First-principles data

Crystal	Symmetry	Case	Method	Remark	Result
Sc3Y2GaN6	P-6m2, #187	-	PET-MAD-S 1.6+D3(BJ) (machine-learned potential)	-	formation enthalpy -1.7 eV per atom
Cd2Zn3STe4	R3m, #160	-	HISS	-	theoretical energy band gap 1.4 eV
BaPtBiO6	P312, #149	+0.5% uniaxial strain along [11-20]	AM05	-	density of electronic states g(E) within roughly 0.2 eV on either side of the Fermi level 0.868 states/eV per atom
MgZr2Rh	P4mm, #99	-	HSE06	-	density of electronic states g(E) within roughly 0.2 eV on either side of the Fermi level 0.385 states/eV per atom; average Fermi velocity 4.891 10⁵ m/s
TaGe2	I4/mmm, #139	-	BEEF-vdW	-	density of electronic states g(E) within roughly 0.2 eV on either side of the Fermi level 0.285 states/eV per atom; average Fermi velocity 7.728 10⁵ m/s
CsCl-type CoSi	Pm-3m	-1.5% biaxial strain in the (001) plane	GGA-PBEsol	-	frequency of the lowest Γ-point optical mode (negative values denote imaginary frequencies) 267.7 cm-1
WZr3C4	Amm2	-	GGA-PBEsol	-	theoretical energy band gap 0.0 eV
In4AlAs5	Imm2, #44	-	PET-MAD-S 1.6 (machine-learned potential)	-	average volume per atom 27 Å³/atom
BaPdInSn	R3m, #160	-	PET-OMat-S (machine-learned potential)	-	formation enthalpy -0.6 eV per atom
NiAg3In2	P2/m	-	HSE06	-	formation enthalpy 0.0 eV per atom
YTiBr6	R3, #146	-	r2SCAN+D3(BJ)	doubtful: the cell and its end members may not have kept one structure	mixing enthalpy with respect to R-3 YBr3 and R-3 TiBr3 32.04 meV atom⁻¹
NiAs-type PtSn	-	+0.8% biaxial strain in the (11-20) plane	PET-OMAD-S (machine-learned potential)	without LO-TO splitting	ω_max(Γ) 178 cm-1